Simulation summary

| compound | symmetry | system | functional | remark | result |
|---|---|---|---|---|---|
| palmierite-type barium orthovanadate | - | +2% biaxial strain in the (0001) plane, other dimensions held | DFT-HSE06 | doubtful: two programs disagree under PBEsol | energy relative to the unstrained cell 5.324 meV/atom |
| C22H14N2O2S | C2/c | +0.8% biaxial strain in the (100) plane | r2SCAN+D3(BJ) | - | energy relative to the unstrained cell 0.082 meV/atom; mean in-plane stress, positive in tension 0.153 GPa |
| Ta3Pd2 | I4/mmm | -1.5% biaxial strain in the (100) plane | PET-OMAD-S (machine-learned potential) | - | energy relative to the unstrained cell 3.056 meV/atom; mean in-plane stress, positive in tension -1.983 GPa |
| Bi3SbSeTe5 | Pm | +0.5% biaxial strain in the (001) plane | MACE-MPA-0+D3(BJ) (machine-learned potential) | - | energy relative to the unstrained cell 0.272 meV/atom; mean in-plane stress, positive in tension 0.267 GPa |
| CdHgSeTe | Pmm2 | +3% biaxial strain in the (010) plane, other dimensions held | Stillinger-Weber (force field) | - | energy relative to the unstrained cell 18.18 meV/atom; mean in-plane stress, positive in tension 2.990 GPa |
| Cd2Hg2ZnSe5 | I-4m2 | +1% uniaxial strain along [001] | PET-OMAD-S (machine-learned potential) | - | energy relative to the unstrained cell 0.219 meV/atom; uniaxial stress, positive in tension 0.264 GPa |
| 4H-Ge | P63/mmc | +3% uniaxial strain along [0001] | LAK | - | energy relative to the unstrained cell 9.471 meV/atom; uniaxial stress, positive in tension 4.071 GPa |
| Ba2TiSnO6 | P4/mmm | -0.75% uniaxial strain along [001] | PET-OMat-S (machine-learned potential) | - | energy relative to the unstrained cell 0.549 meV/atom; uniaxial stress, positive in tension -1.691 GPa |